Relaxed structures from a DFT study of the gas-phase protolysis CuCl + CH3CH2OH → Cu(CH3CH2O) + HCl

They can include metastable forms and fragments. Learned potentials proposed many of the starting structures.

A free molecule (2 C, 1 Cu, 5 H and 1 O atoms, singlet), relaxed in ωB97X-D3(BJ):
9
pbc="F F F"
Cu 0.849 -1.267 1.986
C -0.039 -0.346 -0.834
H -0.662 -0.091 -1.708
H -0.336 -1.357 -0.493
H 1.014 -0.39 -1.155
C -0.206 0.663 0.3
H -1.278 0.698 0.594
H 0.038 1.672 -0.092
O 0.621 0.419 1.403

The reactants' complex (2 C, 1 Cl, 1 Cu, 6 H and 1 O atoms, singlet), relaxed in ωB97X-D3(BJ):
11
pbc="F F F"
Cu -0.882 -0.263 1.884
Cl -1.753 -1.692 3.128
C 0.675 -0.707 -0.796
H 0.843 -0.991 -1.846
H -0.018 -1.439 -0.35
H 1.635 -0.761 -0.261
C 0.101 0.69 -0.731
H -0.871 0.749 -1.249
H 0.788 1.428 -1.176
O -0.087 1.044 0.665
H -0.432 1.942 0.734
